Formula, System, Method, Remark, Result
"thermal ALD of Co on Co(0001) from Co(iPr-amd)2, then B2H6", "doses: 10 Pa for 2 s then 100 Pa for 10 s, with 5 s purges, iPr-amd: N,N'-diisopropylacetamidinate", a mean-field microkinetic model on rev-vdW-DF2 (worse than guessing on published processes), "this model missed its lab check; the precursor already loosens a ligand as it lands; the model has no sink for the precursor's carbon, so any that stays limits growth; saturation is unsure, as dense layers rebuild the surface; no growth of Co, with solid BN favoured; that may be false, as this functional puts deposition too far uphill", net Co growth per cycle (100 °C) 0.00 atoms/nm²; net Co growth per cycle (200 °C) 0.00 atoms/nm²
"thermal ALD of CoSi2 on Co/Si-terminated CoSi2(110) using Co2(CO)8, Si2Cl6 and H2 in sequence", "doses: 10 Pa for 2 s then 100 Pa for 10 s then 100 Pa for 10 s, with 5 s purges", a mean-field microkinetic model on r2SCAN+rVV10//rev-vdW-DF2 (worse than guessing on published processes), "this model missed its lab check; growth from the precursor alone may be false; the model has no sink for the precursor's carbon, so any that stays limits growth; unlimited, CVD-like growth from an endless supply of gas, off the film's composition", net Co growth per cycle (200 °C) 0.82 atoms/nm²; net Si growth per cycle (200 °C) 0.00 atoms/nm²